Calculated properties

compound & symmetry & system & theory & remark & result \\
\hline
orthorhombic CuTi & Pmma, #51 & - & PET-OMat-S (machine-learned potential) & doubtful: it relaxed to a cell whose proportions differ from the given one's by over 8%; without LO-TO splitting & ω_max(Γ) 257 1/cm \\
trigonal Ca₂SCl₂ & P3̄m1, #164 & - & PET-OMat-S+D3(BJ) (machine-learned potential) & - & elastic stiffness c44 10.61 GPa; Poisson's ratio (Voigt–Reuss–Hill average) 0.255 \\
orthorhombic ordered GaBr₀.₅Cl₀.₅ & Amm2, #38 & - & rVV10 & - & volume 28 Å3/atom \\
rhombohedral FeInB₂O₆ & R3̄, #148 & +2% uniaxial deformation along [112̄0] & PBEsol+DMFT & not the ground state & long-time d-shell moment in the paramagnet (maximum over sites) 4.741 μB; largest instantaneous d-shell magnetic moment 4.764 μB \\
monoclinic Zn₅CdS₄Te₂ & Cm, #8 & - & HSE06 & - & enthalpy of formation -0.8 eV per atom \\
orthorhombic Al₆Cu₂YLa & Amm2, #38 & - & r²SCAN & without LO-TO splitting & ω_max(Γ) 362 1/cm \\
monoclinic ordered PbSe₀.₈Te₀.₂ & C2/m, #12 & +1.5% [001] uniaxial strain, lateral dimensions fixed & GFN1-xTB (tight binding) & - & lowest zone-centre optic mode frequency (negative when imaginary) -64.84 1/cm \\
tetragonal CuNiZr₄ & I422, #97 & - & HSE06 & without LO-TO splitting & ω_max(Γ) 216 1/cm \\
HfTiSi2O8 & I-4m2 & on the lattice of HfSnSi2O8 & r²SCAN & - & avg. NN distance rNN 1.713 Å; ⟨dNN⟩ (Ti site, 8-fold coordination) 2.156 Å \\
AgHg2AlO4 & I-42m & - & PET-OMat-S (machine-learned potential) & - & volume 16 Å3/atom \\
cubic GaRhLi₂ & F4̄3m, #216 & - & PBEsol & - & density of states within about 0.2 eV of the Fermi energy 0.328 states/eV per atom; ⟨vF⟩ 7.795 10⁵ m/s; intraband plasma frequency ωp (isotropic average) 6.550 eV; (ρλ)_avg over directions 9.484 10⁻¹⁶ Ω m² \\
rhombohedral WNi₃TiHf & R3m, #160 & - & r²SCAN & - & volume 14 Å3/atom \\